First-principles data

r2SCAN meta-GGA run on Ta on the W site at the (114)[1-10] symmetric tilt grain boundary in C11b WSi2, W substitutional site, 0.6 Å off the boundary plane, 1 solute/0.82 nm² (remark: not checked against measurements) finished: ΔE_seg from a substitutional site in bulk WSi2 (negative = attractive) = -0.38 eV